First-principles data

the aqueous cleavage of the Ge-Ge bond of GeH(GeH3)F-GeH3 (a cluster model of germanium) by HF2⁻, 3 further explicit waters, etchant at 1 mol/L, an alternative to the lowest path found, direct path with no adduct; PBE0-D3(BJ)/SMD//B3LYP-D4 (remark: this method missed its lab check; rough, as a constrained structure stands in for a saddle; ωB97M-V's barriers for Ge and SiGe are far above those from measured etch rates); Gibbs free energy of activation ΔG‡ at 25 °C for the greatest climb from the reactants or any previously reached minimum: 148.6 kJ mol⁻¹
molybdenum (Mo) (Im-3m), interstitial C atom at a coherent twin interface on the (112) plane; r²SCAN (remark: not checked against measurements; may not be converged with the cell's size); segregation energy at the lowest-energy site in the fault (negative = bound): -1.306 eV
gas-phase reaction Al(iPr-amd)I2 → AlHI2 + CH3CH(CH3)NC(CH3)NC(CH3)CH3, iPr-amd: N,N'-diisopropylacetamidinate; transition-state theory on ωB97M(2)//PBE0-D3(BJ) with Lindemann falloff (remark: the same calculation in ωB97M-V missed its lab check on main-group rates; the saddle lies below the separated products; a bond opens before this saddle, over an unknown barrier); log k upper limit (base 10, k in s⁻¹) at 300 °C and 100 Pa N2: -8.0
magnesium- and vanadium-codoped wurtzite AlN, with 4.17% and 2.08% of cation sites occupied, respectively, relaxed lattice parameters and positions (zero stress), one Al45Mg2VN48 SQS, no configurational averaging; r²SCAN; static dielectric tensor component ε11 = ε22 at constant strain (3 ∥ c): 8.19; εzz (static, z ∥ c) at constant strain: 9.82